{"formula": "NbTe3", "sg": "No. 63", "xc": "HSE06 with spin-orbit coupling", "theoretical energy gap [eV]": 0.00}
{"formula": "Ba3In(BO3)3", "sg": "No. 148", "xc": "the RPA on the volume (on r2SCAN's orbitals)", "RPA atomic volume [Å³/atom]": 13.76}
{"formula": "C54 RuAl2", "xc": "DFT-r2SCAN", "bulk modulus [GPa]": 184}
{"formula": "ZnBeSi2N4", "sg": "No. 82", "xc": "r2SCAN, under hydrostatic pressure", "B (hydrostatic compression) [GPa]": 224}
{"formula": "ScZr5N6", "sg": "No. 12", "xc": "a learned potential, at 300 K with vibrations, on a structure that the potential relaxed and DFT didn't", "volume at 300 K from a machine-learned potential including vibrational effects [Å³/atom]": 11.83}
{"formula": "Ca(N3)2", "sg": "Fddd", "xc": "derived from diffusion Monte Carlo on cohesion (with LDA's fixed nodes) and from the RPA on formation and cohesion (on r2SCAN's orbitals)", "RPA underbinding in the cohesive energy [eV atom⁻¹]": 0.12}
{"formula": "monoclinic ZrO2", "experimental value": "bulk modulus 210 GPa (ZrO2 type, 7-coordinated)", "xc": "DFT-r2SCAN", "bulk modulus [GPa]": 189}
{"formula": "SiAsS", "sg": "No. 52", "xc": "DFT-HSE06", "theoretical direct band gap [eV]": 3.20}
{"formula": "LiCuGe (0001)", "sg": "No. 187", "xc": "DFT-r2SCAN", "surface formation energy [J/m2]": 0.60}
{"formula": "beta-Ni2P2O7", "xc": "r2SCAN+U", "magnetic moment per atom [μB/atom]": 0.00}
{"formula": "Li2BaTe2 (001)", "sg": "No. 139", "xc": "DFT-r2SCAN", "surface formation energy [J/m2]": 0.50}
{"formula": "Ti2SnN", "sg": "P63/mmc", "xc": "DFT-r2SCAN", "formation energy [eV atom⁻¹]": -1.16}
{"formula": "Sc4SiS2 (011)", "sg": "No. 63", "xc": "DFT-r2SCAN", "surface formation energy [J/m2]": 1.09}
{"formula": "Sm2Pt3Ge5 (021)", "sg": "No. 72", "xc": "DFT-r2SCAN", "surface formation energy [J/m2]": 1.03}
{"formula": "AcNb4O6", "sg": "P4/mmm", "xc": "DFT-r2SCAN", "density [g/cc]": 8.11, "E_compound − E_competing phases [meV/atom]": 2, "crystal binding energy relative to isolated atoms [eV atom⁻¹]": 6.89, "Fermi-level density of states [per eV per atom]": 0.34}
{"formula": "CrCo6Ga5", "sg": "No. 65", "xc": "DFT-r2SCAN", "bulk modulus [GPa]": 182}